{"formula": "Si8GeCSn6", "sg": "Cm", "xc": "PET-MAD-S 1.6 (machine-learned potential)", "polycrystalline shear modulus in the Voigt-Reuss-Hill approximation [GPa]": 37.63, "Hill-averaged Young's modulus [GPa]": 95.25, "highest Γ-point phonon frequency of the simulation cell [cm^-1]": 543.2, "energy of mixing ΔE_mix (reference states: Si₄GeSn₃ and Si₄CSn₃, both in space group P3m1) [meV atom⁻¹]": -4.497, "ν_H": 0.266, "H_V (empirical estimate) [GPa]": 5.682}
{"formula": "Pt4 Sn1", "sg": "C2/c", "case": "neutral Pt vacancy (V_Pt) (11-fold site), supercell of 30 atoms", "xc": "DFT-r2SCAN", "density of states N(E) averaged over approximately E_F ± 0.4 eV [states/eV per atom]": 0.569}
{"formula": "P2 S6 Zr1", "sg": "P4₂/m", "case": "C at the P position (C_P), 1 out of 8", "xc": "DFT (LDA)", "energy of substitution [eV]": 2.1}
{"formula": "C1 N1 Ta2(112̄0) surface", "sg": "P6̄m2", "case": "7.4-Å-thick slab", "xc": "DFT-PBEsol", "work function [eV]": 4.4}